Calculated properties

HSE06 gives aluminum on the arsenic site in zinc-blende AlAs (F-43m) (net spin 2 μB at charge 0 and 1 μB at charge -1) (remark: such energies were too low in their lab check) an Eem^vert (e⁻ capture, initial q = 0) of 0.64 eV, a vertical optical ionization energy, electron to the conduction band, initial charge state -1 of 1.24 eV, a vertical emission energy for radiative capture of a hole by the defect in charge state -1 of 0.84 eV and a vertical hole photoionization energy of the defect in charge state 0 of 1.44 eV.
HISS predicts that the complex formed by carbon incorporated on the silicon sublattice and a hydrogen interstitial defect in quartz (SiO2) (P3221) (net spin 0 μB at charge +1 and 1 μB at charge 0, in a metastable form at charge +1) (remark: it has rearranged away from the named sites; one charge is never the lowest (negative U); such values missed their lab check) has an Eem^vert (e⁻ capture, initial q = +1) of 1.24 eV, a vertical optical ionization energy, electron to the conduction band, initial charge state 0 of 6.26 eV, a vertical emission energy for radiative capture of a hole by the defect in charge state 0 of 2.71 eV and a vertical hole photoionization energy of the defect in charge state +1 of 7.73 eV.
HISS gives the complex formed by magnesium incorporated on the silicon sublattice and a silicon-site vacancy in 4H-SiC (on the quasi-cubic site of Si and the quasi-cubic site of Si, net spin 1 μB at charge +1 and 0 μB at charge 0) (remark: the spin is unsure; may be a broken-symmetry spin state; the same atoms are lower as another defect; such values missed their lab check) an Eem^vert (e⁻ capture, initial q = +1) of 2.59 eV, a vertical optical ionization energy, electron to the conduction band, initial charge state 0 of 3.57 eV, a vertical emission energy for radiative capture of a hole by the defect in charge state 0 of 0.11 eV and a vertical hole photoionization energy of the defect in charge state +1 of 1.09 eV.
r²SCAN predicts that Li on Ga's site next to Sc on Ga's site in wurtzite GaN (P63mc) (net spin 1 μB at charge -1 and 0 μB at charge -2) (remark: such energies were too low in their lab check) has an Eem^vert (e⁻ capture, initial q = -1) of 1.19 eV and a vertical hole photoionization energy of the defect in charge state -1 of 1.18 eV.
HISS predicts that Tc on Zr's site in monoclinic ZrO2 (P21/c) (net spin 2 μB at charge +1 and 3 μB at charge 0) (remark: the host also self-traps holes; such values missed their lab check) has a vertical emission energy for radiative capture of a hole by the defect in charge state 0 of 0.75 eV and a vertical hole photoionization energy of the defect in charge state +1 of 3.87 eV.
HSE06 predicts that nitrogen incorporated on the oxygen sublattice in sapphire (Al2O3) (net spin 1 μB at charge +2 and 0 μB at charge +1) (remark: the spin is unsure; such energies were too low in their lab check) has an Eem^vert (e⁻ capture, initial q = +2) of 5.16 eV and a vertical hole photoionization energy of the defect in charge state +2 of 2.95 eV.
r²SCAN gives the complex formed by aluminum incorporated on the zirconium sublattice and a hydrogen interstitial defect in ordered Hf0.5Zr0.5O2 (Pc) (net spin 1 μB at charge -1 and 0 μB at charge -2, in a metastable form at charge -2) (remark: one charge is never the lowest (negative U); one charge would lose its carrier to a band; the host also self-traps holes; such energies were too low in their lab check) a vertical emission energy for radiative capture of a hole by the defect in charge state -2 of 3.86 eV.
HISS gives the complex formed by a substitutional gallium impurity and a chromium interstitial defect in diamond cubic Si (net spin 4 μB at charge +1 and 5 μB at charge 0) (remark: such values missed their lab check) an Eem^vert (e⁻ capture, initial q = +1) of 0.96 eV, a vertical optical ionization energy, electron to the conduction band, initial charge state 0 of 1.11 eV, a vertical emission energy for radiative capture of a hole by the defect in charge state 0 of 0.31 eV and a vertical hole photoionization energy of the defect in charge state +1 of 0.46 eV.
HSE06 gives the complex formed by magnesium incorporated on the hafnium sublattice and an oxygen-site vacancy in baddeleyite-type HfO2 (on the O site with 3 Hf neighbours at a mean 2.08 Å, net spin 0 μB at charge 0 and 1 μB at charge -1, in a metastable form at charge 0) (remark: the host also self-traps holes; such energies were too low in their lab check) a vertical emission energy for radiative capture of a hole by the defect in charge state -1 of 3.21 eV and a vertical hole photoionization energy of the defect in charge state 0 of 5.58 eV.
DD-r2SCAN predicts that the phosphorus–vacancy pair (E center) in alpha-Ge (net spin 1 μB at charge -2 and 0 μB at charge -3) (remark: less sure for a partly filled level; such values missed their lab check) has an Eem^vert (e⁻ capture, initial q = -2) of 0.07 eV, a vertical optical ionization energy, electron to the conduction band, initial charge state -3 of 0.17 eV, a vertical emission energy for radiative capture of a hole by the defect in charge state -3 of 0.54 eV and a vertical hole photoionization energy of the defect in charge state -2 of 0.64 eV.
r²SCAN predicts that a boron-vacancy complex in diamond (C) (net spin 2 μB at charge -1 and 1 μB at charge -2) (remark: the pair isn't bound at some charges; such energies were too low in their lab check) has an Eem^vert (e⁻ capture, initial q = -1) of 0.44 eV, a vertical optical ionization energy, electron to the conduction band, initial charge state -2 of 0.76 eV, a vertical emission energy for radiative capture of a hole by the defect in charge state -2 of 3.60 eV and a vertical hole photoionization energy of the defect in charge state -1 of 3.92 eV.
r²SCAN gives nitrogen incorporated on the oxygen sublattice in anatase TiO2 (I41/amd) (net spin 1 μB at charge +6 and 0 μB at charge +5, in a metastable form at charge +6) (remark: it has rearranged away from the named sites; one charge is never the lowest (negative U); an unsure charge correction; one charge would lose its carrier to a band; such energies were too low in their lab check) an Eem^vert (e⁻ capture, initial q = +6) of 1.61 eV.
HISS predicts that an oxygen interstitial in A-La2O3 (net spin 0 μB at charge 0 and 1 μB at charge -1, in a metastable form at charge -1) (remark: one charge is never the lowest (negative U); the host also self-traps holes; such values missed their lab check) has a vertical emission energy for radiative capture of a hole by the defect in charge state -1 of 4.55 eV.
HSE06 predicts that vanadium incorporated on the yttrium sublattice in cubic Y2O3 (Ia-3) (on the Y site with 6 O neighbours at a mean 2.28 Å, net spin 1 μB at charge +3 and 0 μB at charge +2) (remark: such energies were too low in their lab check) has an Eem^vert (e⁻ capture, initial q = +3) of 4.02 eV.
HISS predicts that the complex formed by titanium incorporated on the indium sublattice and an indium-site vacancy in bixbyite In2O3 (Ia-3) (on the In site with 6 O neighbours at a mean 2.18 Å and the In site with 6 O neighbours at a mean 2.19 Å, net spin 1 μB at charge -1 and 0 μB at charge -2, in a metastable form at charge -1) (remark: one charge is never the lowest (negative U); the host also self-traps holes; such values missed their lab check) has a vertical emission energy for radiative capture of a hole by the defect in charge state -2 of 0.75 eV and a vertical hole photoionization energy of the defect in charge state -1 of 3.31 eV.
HISS gives the complex formed by zinc incorporated on the aluminum sublattice and a nitrogen-site vacancy in wurtzite AlN (net spin 1 μB at charge +1 and 0 μB at charge 0) (remark: such values missed their lab check) an Eem^vert (e⁻ capture, initial q = +1) of 3.33 eV, a vertical optical ionization energy, electron to the conduction band, initial charge state 0 of 5.76 eV, a vertical emission energy for radiative capture of a hole by the defect in charge state 0 of 0.86 eV and a vertical hole photoionization energy of the defect in charge state +1 of 3.29 eV.
HISS gives the complex formed by sulfur incorporated on the oxygen sublattice and a gallium-site vacancy in β-Ga2O3 (C2/m) (on the Ga site with 4 O neighbours at a mean 1.84 Å and the O site with 3 Ga neighbours at a mean 1.91 Å, net spin 1 μB at charge -2 and 0 μB at charge -3) (remark: one charge is never the lowest (negative U); such values missed their lab check) an Eem^vert (e⁻ capture, initial q = -2) of 0.70 eV and a vertical optical ionization energy, electron to the conduction band, initial charge state -3 of 2.81 eV.
HISS gives molybdenum incorporated on the germanium sublattice in rutile GeO2 (net spin 0 μB at charge +2 and 1 μB at charge +1) (remark: such values missed their lab check) an Eem^vert (e⁻ capture, initial q = +2) of 2.79 eV, a vertical optical ionization energy, electron to the conduction band, initial charge state +1 of 4.98 eV, a vertical emission energy for radiative capture of a hole by the defect in charge state +1 of 0.06 eV and a vertical hole photoionization energy of the defect in charge state +2 of 2.25 eV.
DD-r2SCAN gives Ta on Ga's site in zinc-blende GaP (F-43m) (net spin 2 μB at charge 0 and 1 μB at charge -1) (remark: the spin is unsure; such values missed their lab check) an Eem^vert (e⁻ capture, initial q = 0) of 0.05 eV, a vertical optical ionization energy, electron to the conduction band, initial charge state -1 of 0.21 eV, a vertical emission energy for radiative capture of a hole by the defect in charge state -1 of 2.14 eV and a vertical hole photoionization energy of the defect in charge state 0 of 2.30 eV.